Calculated properties

Task: estimate the r2SCAN-L result for Nb3B4 in Immm (+1.5% shear strain between [010] and [100]).
Answer: mean density of states in a window of roughly ±0.2 eV centred on EF 0.301 states/eV per atom, strain energy 1.786 meV per atom and σ_shear 3.640 GPa

Q: What does HSE06+D3 give for C8H26Al2N4 in P-1?
A: The unit-cell parameter a is 6.078 Å, the cell parameter along the b axis is 6.838 Å, the lattice parameter c is 8.565 Å, the calculated density is 1.162 g cm⁻³, the average nearest-neighbor distance ⟨dNN⟩ is 1.179 Å and the minimum distance from H to its nearest neighbors is 1.090 Å.

Q: What does DFT (LDA) give for Rb3ClBr2 in P-3m1 (remark: without LO-TO splitting)?
A: The maximum zone-center phonon frequency (no LO-TO splitting) is 148 1/cm.

Q: What does PBEsol+D3(BJ) give for InGaS2Se in Cmc21?
A: The electron effective mass is 0.15 m₀.

Task: estimate the PET-OMAD-S (machine-learned potential) result for Ru3Pd3Al5Ga in Cmm2.
Answer: ΔHf -0.80 eV/atom

Task: estimate the DFT (LDA) result for Ag2Te2Se in C2/m (under biaxial strain of -3% in the (001) plane).
Answer: mean density of states in a window of roughly ±0.2 eV centred on EF 0.502 states/eV per atom

Q: What does PET-OMAD-S (machine-learned potential) give for MgZnPt3Si in R3m?
A: The ΔHf is -0.64 eV/atom.

Q: What does r2SCAN0 give for Tl2MnF4 in I4/mmm (constrained to the Cs2MnF4 lattice)?
A: The net magnetic moment μ is 0.71 Bohr magnetons per atom.